When Mn4GeP8 [No. 88] is calculated with DFT-PBE, the magnetic moment is 0.3 μB per atom.

When Fe4CoPt2Ni [Cm] (-2.25% biaxial strain in the (001) plane, other dimensions held) is calculated with DFT-PBEsol, the magnetic moment is 1.6 μB per atom.

We ran PBE0 on strontium nickel tungstate (Sr2NiWO6) [No. 225] (keeping the Ba2NiWO6 lattice) and found that its magnetic moment is 0.2 μB per atom.

We ran DFT-PBEsol on Fe2MnPd3Ni2 [No. 47] (remark: not the ground state) and found that its magnetic moment is 1.3 μB per atom.

When MgYV2O6 [No. 4] is calculated with PBE+U, the magnetic moment is 0.3 μB per atom.

We ran WC on Ag2MnSn [Fm-3m] and found that its magnetic moment is 1.0 μB per atom.

When MnFeRh2 [No. 123] is calculated with PW91, the magnetic moment is 0.0 μB per atom.

We ran DFT-PBE on MnZn3 [No. 221] (remark: not the ground state) and found that its magnetic moment is 0.7 μB per atom.

We ran optB88-vdW on MnNiSe2 [No. 166] (remark: doubtful) and found that its magnetic moment is 0.8 μB per atom.

When Eu3CdNb2O9 [No. 164] is calculated with PBE+U, the magnetic moment is 1.4 μB per atom.

We ran DFT-PBEsol on MgMn6Sn6 [No. 191] (ferromagnetically ordered) and found that its magnetic moment is 1.1 μB per atom.

When Co5Ni [No. 10] (-1.5% (001) biaxial strain) is calculated with WC, the magnetic moment is 1.4 μB per atom.